DFT results

DFT-PBEsol gives anti-site disordering in NbSi₂ (P6₂22) (chemical long-range order 0.90 on a scale from 0 for random to 1 for ordered) a shortest Nb–Nb distance of 2.61 angstrom, a smallest separation between any niobium atom and its nearest silicon neighbour of 2.48 angstrom and a shortest Si–Si distance of 2.39 angstrom.